DFT results

1. PrIn2Bi in P4/mmm: DFT-r2SCAN G 21 GPa, elastic modulus (E) 56 GPa
2. monoclinic SmSnF7 in #14: DFT-r2SCAN G 33 GPa, elastic modulus (E) 81 GPa
3. monoclinic Y2GaCrO6 in #14: DFT-r2SCAN G 98 GPa, elastic modulus (E) 254 GPa
4. tetragonal Cs2CaCl4 in #139: r2SCAN+rVV10 G 9 GPa, elastic modulus (E) 24 GPa
5. cubic perovskite YRh3B: DFT-r2SCAN G 93 GPa, elastic modulus (E) 240 GPa
6. CaCr2O4 spinel: r2SCAN+U G 46 GPa, elastic modulus (E) 125 GPa
7. triclinic Lu24Cu7FeO48 in #2: r2SCAN+U G 76 GPa, elastic modulus (E) 197 GPa
8. monoclinic AsTeSe in #12: r2SCAN+rVV10 G 13 GPa, elastic modulus (E) 34 GPa